Task: estimate the r²SCAN result for aluminium arsenide (AlAs) (+1% biaxial strain in the (111) plane, other dimensions held).
Answer: ΔE vs. the undeformed cell 2.663 meV per atom and ⟨σ_∥⟩ (tension positive) 1.837 GPa

Q: What does SevenNet-0 (machine-learned potential) give for TaPd in P4/nmm (+1.6% uniaxial strain along [100])?
A: The ΔE vs. the undeformed cell is -0.134 meV per atom and the tension-positive uniaxial stress is -0.159 GPa.

Q: What does CHGNet 0.3.0 (machine-learned potential) give for ordered BeS0.5Se0.5 in P-4m2 (-0.8% uniaxial strain along [110])?
A: The ΔE vs. the undeformed cell is 0.158 meV per atom and the tension-positive uniaxial stress is -0.392 GPa.

Task: estimate the SevenNet-l3i5 (machine-learned potential) result for BaV2PdO8 in P-3 (+2% biaxial strain in the (11-20) plane, other dimensions held).
Answer: ΔE vs. the undeformed cell 3.059 meV per atom and ⟨σ_∥⟩ (tension positive) 1.522 GPa

Task: estimate the r²SCAN result for Ba2ReH7 in Cm (-0.8% biaxial strain in the (001) plane).
Answer: ΔE vs. the undeformed cell 0.462 meV per atom and ⟨σ_∥⟩ (tension positive) -0.634 GPa

Q: What does r²SCAN give for RbKCaH4 in I4mm (+1.8% shear strain between [001] and [100])?
A: The ΔE vs. the undeformed cell is 0.241 meV per atom and the shearing stress is 0.211 GPa.

Q: What does PBEsol give for zinc-blende SiGe in F-43m (+2.25% uniaxial strain along [110], other dimensions held)?
A: The ΔE vs. the undeformed cell is 5.177 meV per atom and the tension-positive uniaxial stress is 3.504 GPa.

Q: What does r²SCAN give for Sr2Ru4Ge2AsP in Amm2 (+2% biaxial strain in the (100) plane)?
A: The ΔE vs. the undeformed cell is 8.435 meV per atom and the ⟨σ_∥⟩ (tension positive) is 3.422 GPa.

Task: estimate the MACE-MPA-0 (machine-learned potential) result for tetragonal zircon bismuth orthovanadate in I4_1/amd (+1.6% uniaxial strain along [100]).
Answer: ΔE vs. the undeformed cell 1.730 meV per atom and tension-positive uniaxial stress 2.268 GPa

Task: estimate the PBEsol result for Sr3Ti2ZrO9 in P-3m1 (+1.2% biaxial strain in the (0001) plane).
Answer: ΔE vs. the undeformed cell 3.669 meV per atom and ⟨σ_∥⟩ (tension positive) 3.873 GPa

Task: estimate the AM05 result for TaNO in C2/m (-1.6% biaxial strain in the (001) plane).
Answer: ΔE vs. the undeformed cell 10.57 meV per atom and ⟨σ_∥⟩ (tension positive) -7.938 GPa

Task: estimate the r2SCAN+rVV10 result for InGaBP3 in P6_3mc (-2% biaxial strain in the (0001) plane).
Answer: ΔE vs. the undeformed cell 9.220 meV per atom and ⟨σ_∥⟩ (tension positive) -4.066 GPa

Task: estimate the GFN1-xTB (tight binding) result for ordered Al0.75Ga0.25P0.5As0.5 in Amm2 (-0.8% uniaxial strain along [100]).
Answer: ΔE vs. the undeformed cell 0.412 meV per atom and tension-positive uniaxial stress -0.763 GPa

Task: estimate the PBEsol result for In4Al2P3Sb3 in P3m1 (+1.6% uniaxial strain along [11-20], other dimensions held).
Answer: ΔE vs. the undeformed cell 1.979 meV per atom and tension-positive uniaxial stress 1.463 GPa

Task: estimate the PBEsol result for Ba2AlTaO6 in Fm-3m (+1.5% uniaxial strain along [001], other dimensions held).
Answer: ΔE vs. the undeformed cell 2.031 meV per atom and tension-positive uniaxial stress 3.755 GPa

Q: What does rVV10 give for alpha-arsenic(III) telluride (-2% biaxial strain in the (001) plane)?
A: The ΔE vs. the undeformed cell is 4.602 meV per atom and the ⟨σ_∥⟩ (tension positive) is -1.262 GPa.